Calculated properties

According to HSE06, the point defect Y_Sc in LaScAl2 [Fm-3m, No. 225] (1 in 8) has a ΔE_sub of -0.08 eV.

At the rev-vdW-DF2 level, Te substituting for Br in Ac2PH2Br [P-3m1] (1 in 4) (remark: doubtful: it includes the strain energy of another functional's geometry) shows a ΔE_sub of 2.07 eV.

According to r²SCAN+SOC, the point defect Ga_Al (next to 6 Ni) in Pt2Ni2Cu2Al9 [P-3m1, No. 164] (1 in 27) (remark: doubtful: it includes the strain energy of another functional's geometry) has a ΔE_sub of 0.43 eV.

At the PBEsol level, the point defect Sb_S in CsHS (cesium hydrosulfide) [I4/m, No. 87] (1 in 8) shows a ΔE_sub of 2.99 eV.

According to MACE-MPA-0 (machine-learned potential), the point defect Co_Zn in orthorhombic zinc silicon nitride [Pna21, No. 33] (1 in 8) has a ΔE_sub of 2.04 eV.

According to r²SCAN, the point defect Zr_Al in cubic aluminum nitride [F-43m, No. 216] (1 in 27) has a ΔE_sub of 2.58 eV.

According to LDA, the point defect Nb_Cu in chalcopyrite-type CuPN2 (1 in 10) (remark: doubtful: it includes the strain energy of another functional's geometry) has a ΔE_sub of 3.39 eV.

At the PBEsol level, P substituting for As (site 1 of 3) in Ca2MnNi3As4 [C222] (1 in 12) shows a ΔE_sub of -0.45 eV.

At the r²SCAN level, the point defect Au_Zn in Ca2Zn3Al [P63/mmc, No. 194] (1 in 18) shows a ΔE_sub of -1.02 eV.

At the MACE-MPA-0 (machine-learned potential) level, the point defect Lu_Y in Y2CuO4 [Cmce, No. 64] (1 in 8) shows a ΔE_sub of -0.31 eV.

According to r²SCAN, Ni substituting for V (site 1 of 2) in V2CrGaO6 [R3] (1 in 8) has a ΔE_sub of 2.96 eV.

According to r²SCAN, Co substituting for Ti in geikielite (MgTiO3) [R-3] (1 in 8) has a ΔE_sub of 8.01 eV.

At the PBEsol level, the point defect O_B in AlB2-type ytterbium diboride (1 in 36) shows a ΔE_sub of -2.43 eV.

At the LDA level, the point defect H_O (4-fold site) in α-zinc orthovanadate (1 in 16) (remark: doubtful: it includes the strain energy of another functional's geometry) shows a ΔE_sub of 4.88 eV.

At the vdW-DF2 level, Cl substituting for F (site 1 of 3) in CuZnF5 [C2/c] (1 in 20) (remark: not the ground state; doubtful: it includes the strain energy of another functional's geometry) shows a ΔE_sub of 1.74 eV.

According to LDA, the point defect Bi_Sb in GaAl2P2Sb [Imm2, No. 44] (1 in 5) (remark: doubtful: it includes the strain energy of another functional's geometry) has a ΔE_sub of 0.55 eV.